Calculated properties

At the HSE06, on r2SCAN's cells level, Ba3As2S8 (space group C2, no. 5) shows a HSE06 gap's slope with the logarithm of the volume of 3.12 eV and a HSE06 gap's slope with pressure of -96.0 meV per GPa.
At the HSE06 under pressure (with r2SCAN+rVV10's cells and pressures) level, vacancy-ordered double perovskite Cs2PtBr6 (space group Fm-3m) shows a HSE06 gap's slope with the logarithm of the volume of 2.35 eV and a least direct HSE06 gap's slope with the logarithm of the volume of 2.28 eV.
At the HSE06 under pressure (with r2SCAN's cells and pressures) level, barium beryllium arsenide (Ba2BeAs2) (space group Cmce, no. 64) shows a HSE06 gap's slope with the logarithm of the volume of 1.44 eV and a least direct HSE06 gap's slope with the logarithm of the volume of 2.35 eV.
According to HSE06 under pressure (with r2SCAN+rVV10's cells and pressures), YAgZn2Te4 (space group P3m1) has a HSE06 gap's slope with the logarithm of the volume of 2.88 eV and a least direct HSE06 gap's slope with the logarithm of the volume of -1.13 eV.
According to HSE06 under pressure (with r2SCAN's cells and pressures), cesium telluride (Cs2Te) (space group Fm-3m, no. 225) has a HSE06 gap's slope with the logarithm of the volume of -1.77 eV and a least direct HSE06 gap's slope with the logarithm of the volume of -3.14 eV.
At the HSE06 under pressure (with r2SCAN+rVV10's cells and pressures) level, cesium copper arsenide (Cs5CuAs2) (space group R-3m, no. 166) shows a HSE06 gap's slope with the logarithm of the volume of 1.35 eV and a least direct HSE06 gap's slope with the logarithm of the volume of 0.44 eV.